- MgIn₂SiO₆ (R3̄): PBE0 B_0 162 GPa
- intermetallic CaMg₃Au₄ (P4/mmm): DFT-r2SCAN atomic volume 19 Å³ per atom
- cesium rubidium platinum hydride (CsRbPtH₂) (R3m): DFT-PBEsol m_e* 0.69 m₀
- intermetallic SnPd₂Cu (Fm3̄m): DFT-PBEsol lowest zone-center optical phonon frequency (negative if imaginary) 126.4 cm-1